First-principles data

Q: What does optB88-vdW give for GaMe3 adsorbed on bare C54-TiSi2(001) (not dissociated, surface concentration 0.64E14 cm-2) (remark: the thin slab distorts; the surface is metastable, as it has a lower form; at best metastable, as a reacted form is lower in r2SCAN+rVV10)?
A: The shortest bond from adsorbate Ga to surface Si is 2.50 angstrom.